* Sr3Pd2Pt7 [R-3m]: DFT (r2SCAN) number of electrons in occupied 4d states per Pd atom 9.4, occupied Pd 4d band centre relative to EF -2.53 eV, number of electrons in occupied 5d states per Pt atom 9.1, occupied Pt 5d band centre relative to EF -3.15 eV